Relaxed structures from a DFT study of MeOH adsorbed on bare Au(111)

They can include metastable forms and reference structures, such as a clean host or a free molecule. Learned potentials proposed many of the starting structures, and made any amorphous part.

A slab (Au64CH4O), relaxed in r2SCAN+rVV10 with the first 32 atoms held:
70
Lattice="11.5975 0 0 -5.7987 10.0437 0 0 0 24" pbc="T T F"
Au 0 1.674 5
Au 2.899 1.674 5
Au 5.799 1.674 5
Au 8.698 1.674 5
Au -1.45 4.185 5
Au 1.45 4.185 5
Au 4.349 4.185 5
Au 7.248 4.185 5
Au -2.899 6.696 5
Au 0 6.696 5
Au 2.899 6.696 5
Au 5.799 6.696 5
Au -4.349 9.207 5
Au -1.45 9.207 5
Au 1.45 9.207 5
Au 4.349 9.207 5
Au 1.45 0.837 7.367
Au 4.349 0.837 7.367
Au 7.248 0.837 7.367
Au 10.148 0.837 7.367
Au 0 3.348 7.367
Au 2.899 3.348 7.367
Au 5.799 3.348 7.367
Au 8.698 3.348 7.367
Au -1.45 5.859 7.367
Au 1.45 5.859 7.367
Au 4.349 5.859 7.367
Au 7.248 5.859 7.367
Au -2.899 8.37 7.367
Au 0 8.37 7.367
Au 2.899 8.37 7.367
Au 5.799 8.37 7.367
Au 2.839 0.034 9.711
Au 5.744 0.034 9.714
Au 8.646 0.034 9.713
Au 11.541 0.033 9.72
Au 1.393 2.542 9.714
Au 4.292 2.543 9.719
Au 7.192 2.543 9.72
Au 10.092 2.542 9.716
Au -0.056 5.059 9.73
Au 2.844 5.054 9.717
Au 5.742 5.055 9.719
Au 8.64 5.053 9.716
Au -1.503 7.564 9.73
Au 1.392 7.564 9.727
Au 4.296 7.567 9.713
Au 7.191 7.567 9.713
Au -0.082 1.72 12.105
Au 2.815 1.723 12.108
Au 5.717 1.724 12.107
Au 8.617 1.719 12.107
Au -1.542 4.219 12.098
Au 1.378 4.22 12.098
Au 4.27 4.231 12.107
Au 7.162 4.23 12.107
Au -2.998 6.74 12.097
Au -0.091 6.731 12.098
Au 2.834 6.741 12.095
Au 5.717 6.744 12.108
Au -4.433 9.255 12.106
Au -1.54 9.274 12.088
Au 1.374 9.264 12.093
Au 4.269 9.253 12.108
O 0.132 6.912 14.654
H 0.971 7.388 14.672
H -0.957 8.699 14.806
H -1.81 7.187 15.179
C -0.866 7.719 15.289
H -0.64 7.848 16.35

A slab (Au64CH4O), relaxed in r2SCAN+rVV10 with the first 32 atoms held:
70
Lattice="11.5975 0 0 -5.7987 10.0437 0 0 0 24" pbc="T T F"
Au 0 1.674 5
Au 2.899 1.674 5
Au 5.799 1.674 5
Au 8.698 1.674 5
Au -1.45 4.185 5
Au 1.45 4.185 5
Au 4.349 4.185 5
Au 7.248 4.185 5
Au -2.899 6.696 5
Au 0 6.696 5
Au 2.899 6.696 5
Au 5.799 6.696 5
Au -4.349 9.207 5
Au -1.45 9.207 5
Au 1.45 9.207 5
Au 4.349 9.207 5
Au 1.45 0.837 7.367
Au 4.349 0.837 7.367
Au 7.248 0.837 7.367
Au 10.148 0.837 7.367
Au 0 3.348 7.367
Au 2.899 3.348 7.367
Au 5.799 3.348 7.367
Au 8.698 3.348 7.367
Au -1.45 5.859 7.367
Au 1.45 5.859 7.367
Au 4.349 5.859 7.367
Au 7.248 5.859 7.367
Au -2.899 8.37 7.367
Au 0 8.37 7.367
Au 2.899 8.37 7.367
Au 5.799 8.37 7.367
Au 2.841 0.035 9.713
Au 5.746 0.032 9.73
Au 8.639 0.031 9.729
Au 11.543 0.034 9.714
Au 1.394 2.544 9.72
Au 4.291 2.544 9.714
Au 7.192 2.545 9.718
Au 10.093 2.543 9.715
Au -0.055 5.05 9.712
Au 2.843 5.052 9.713
Au 5.741 5.056 9.719
Au 8.641 5.055 9.719
Au -1.508 7.565 9.715
Au 1.394 7.569 9.729
Au 4.294 7.565 9.714
Au 7.191 7.566 9.719
Au -0.08 1.721 12.105
Au 2.815 1.723 12.107
Au 5.708 1.738 12.1
Au 8.623 1.734 12.095
Au -1.532 4.231 12.105
Au 1.369 4.232 12.107
Au 4.265 4.232 12.109
Au 7.165 4.237 12.106
Au -2.986 6.742 12.106
Au -0.091 6.728 12.087
Au 2.829 6.734 12.097
Au 5.718 6.743 12.11
Au 4.283 9.25 12.096
Au -4.431 9.256 12.109
Au -1.55 9.254 12.096
Au 1.358 9.269 12.098
H 2.33 8.478 14.664
O 1.569 9.072 14.651
H 0.239 7.46 14.832
H -0.389 9.082 15.184
C 0.47 8.424 15.3
H 0.68 8.281 16.362

A slab (Au64CH4O), relaxed in r2SCAN+rVV10 with the first 32 atoms held:
70
Lattice="11.5975 0 0 -5.7987 10.0437 0 0 0 24" pbc="T T F"
Au 0 1.674 5
Au 2.899 1.674 5
Au 5.799 1.674 5
Au 8.698 1.674 5
Au -1.45 4.185 5
Au 1.45 4.185 5
Au 4.349 4.185 5
Au 7.248 4.185 5
Au -2.899 6.696 5
Au 0 6.696 5
Au 2.899 6.696 5
Au 5.799 6.696 5
Au -4.349 9.207 5
Au -1.45 9.207 5
Au 1.45 9.207 5
Au 4.349 9.207 5
Au 1.45 0.837 7.367
Au 4.349 0.837 7.367
Au 7.248 0.837 7.367
Au 10.148 0.837 7.367
Au 0 3.348 7.367
Au 2.899 3.348 7.367
Au 5.799 3.348 7.367
Au 8.698 3.348 7.367
Au -1.45 5.859 7.367
Au 1.45 5.859 7.367
Au 4.349 5.859 7.367
Au 7.248 5.859 7.367
Au -2.899 8.37 7.367
Au 0 8.37 7.367
Au 2.899 8.37 7.367
Au 5.799 8.37 7.367
Au 2.842 0.03 9.714
Au 5.742 0.031 9.719
Au 8.641 0.031 9.72
Au 11.542 0.03 9.716
Au 1.393 2.547 9.73
Au 4.293 2.542 9.716
Au 7.191 2.542 9.719
Au 10.089 2.54 9.715
Au -0.054 5.052 9.73
Au 2.841 5.052 9.727
Au 5.745 5.055 9.713
Au 8.64 5.055 9.713
Au -1.51 7.565 9.712
Au 1.395 7.565 9.715
Au 4.296 7.565 9.714
Au 7.191 7.564 9.72
Au -0.093 1.706 12.098
Au 2.828 1.706 12.098
Au 5.719 1.718 12.107
Au 8.611 1.717 12.107
Au -1.55 4.226 12.095
Au 1.36 4.217 12.097
Au 4.282 4.228 12.095
Au 7.166 4.231 12.108
Au -2.983 6.741 12.106
Au 5.717 6.741 12.107
Au -0.09 6.76 12.09
Au 2.822 6.75 12.096
Au 4.267 9.25 12.107
Au -4.432 9.25 12.105
Au -1.534 9.253 12.108
Au 1.367 9.254 12.108
O 1.557 4.396 14.653
H 2.316 4.991 14.678
H 0.216 5.999 14.821
H -0.405 4.373 15.169
C 0.449 5.037 15.291
H 0.649 5.183 16.356

A slab (Au64CH4O), relaxed in rev-vdW-DF2 with the first 32 atoms held:
70
Lattice="11.688 0 0 -5.844 10.1221 0 0 0 24.1872" pbc="T T F"
Au 0 1.687 5.039
Au 2.922 1.687 5.039
Au 5.844 1.687 5.039
Au 8.766 1.687 5.039
Au -1.461 4.218 5.039
Au 1.461 4.218 5.039
Au 4.383 4.218 5.039
Au 7.305 4.218 5.039
Au -2.922 6.748 5.039
Au 0 6.748 5.039
Au 2.922 6.748 5.039
Au 5.844 6.748 5.039
Au -4.383 9.279 5.039
Au -1.461 9.279 5.039
Au 1.461 9.279 5.039
Au 4.383 9.279 5.039
Au 1.461 0.844 7.424
Au 4.383 0.844 7.424
Au 7.304 0.844 7.424
Au 10.227 0.844 7.424
Au 0 3.374 7.424
Au 2.922 3.374 7.424
Au 5.844 3.374 7.424
Au 8.766 3.374 7.424
Au -1.461 5.905 7.424
Au 1.461 5.905 7.424
Au 4.383 5.905 7.424
Au 7.304 5.905 7.424
Au -2.922 8.435 7.424
Au 0 8.435 7.424
Au 2.922 8.435 7.424
Au 5.844 8.435 7.424
Au 2.865 0.031 9.79
Au 5.787 0.031 9.794
Au 8.709 0.031 9.795
Au 11.633 0.03 9.791
Au 1.404 2.567 9.805
Au 4.327 2.562 9.792
Au 7.248 2.562 9.794
Au 10.169 2.56 9.791
Au -0.053 5.091 9.804
Au 2.863 5.091 9.802
Au 5.79 5.094 9.789
Au 8.709 5.094 9.788
Au -1.521 7.624 9.787
Au 1.406 7.624 9.79
Au 4.33 7.624 9.79
Au 7.248 7.623 9.795
Au -0.091 1.72 12.19
Au 2.85 1.721 12.19
Au 5.765 1.731 12.198
Au 8.68 1.73 12.199
Au -1.559 4.259 12.186
Au 1.372 4.252 12.197
Au 4.316 4.261 12.187
Au 7.223 4.264 12.199
Au -3.005 6.794 12.197
Au -0.089 6.811 12.182
Au 2.845 6.801 12.188
Au 5.763 6.793 12.199
Au -4.465 9.322 12.197
Au -1.545 9.325 12.2
Au 1.38 9.325 12.2
Au 4.301 9.322 12.199
O 1.573 4.421 14.811
H 2.345 5.015 14.82
H 0.232 6.04 14.998
H -0.388 4.406 15.379
C 0.477 5.075 15.473
H 0.704 5.231 16.539

A slab (Au64CH4O), relaxed in vdW-DF2 with the first 32 atoms held:
70
Lattice="12.3119 0 0 -6.1559 10.6624 0 0 0 25.4784" pbc="T T F"
Au 0 1.777 5.308
Au 3.078 1.777 5.308
Au 6.156 1.777 5.308
Au 9.234 1.777 5.308
Au -1.539 4.443 5.308
Au 1.539 4.443 5.308
Au 4.617 4.443 5.308
Au 7.694 4.443 5.308
Au -3.078 7.109 5.308
Au 0 7.109 5.308
Au 3.078 7.109 5.308
Au 6.156 7.109 5.308
Au -4.617 9.774 5.308
Au -1.539 9.774 5.308
Au 1.539 9.774 5.308
Au 4.617 9.774 5.308
Au 1.539 0.889 7.821
Au 4.617 0.889 7.821
Au 7.694 0.889 7.821
Au 10.773 0.889 7.821
Au 0 3.554 7.821
Au 3.078 3.554 7.821
Au 6.156 3.554 7.821
Au 9.234 3.554 7.821
Au -1.539 6.22 7.821
Au 1.539 6.22 7.821
Au 4.617 6.22 7.821
Au 7.694 6.22 7.821
Au -3.078 8.886 7.821
Au 0 8.886 7.821
Au 3.078 8.886 7.821
Au 6.156 8.886 7.821
Au 3.019 0.028 10.307
Au 6.095 0.033 10.314
Au 9.172 0.032 10.315
Au 12.253 0.026 10.309
Au 1.479 2.697 10.325
Au 4.561 2.697 10.307
Au 7.633 2.699 10.313
Au 10.707 2.694 10.306
Au -0.062 5.365 10.325
Au 3.02 5.363 10.325
Au 6.103 5.366 10.306
Au 9.17 5.368 10.303
Au -1.605 8.033 10.303
Au 1.481 8.033 10.306
Au 4.563 8.03 10.307
Au 7.635 8.029 10.318
Au -0.114 1.806 12.848
Au -1.662 4.487 12.849
Au 1.435 4.474 12.814
Au -0.106 7.19 12.846
Au 3.008 1.805 12.85
Au 6.07 1.825 12.875
Au 9.13 1.823 12.872
Au 4.553 4.489 12.852
Au 7.604 4.497 12.879
Au -3.171 7.159 12.877
Au 2.99 7.172 12.85
Au 6.067 7.158 12.873
Au -4.708 9.822 12.869
Au -1.635 9.825 12.879
Au 1.445 9.829 12.872
Au 4.525 9.819 12.867
O 1.613 4.55 15.577
H 2.404 5.107 15.667
H 0.312 6.197 15.863
H -0.367 4.57 16.102
C 0.504 5.201 16.271
H 0.71 5.266 17.341
